Computed values

formula	space group	functional	formation energy from the elements [eV atom⁻¹]
CrWO4	Cmmm	r²SCAN+U	-2.26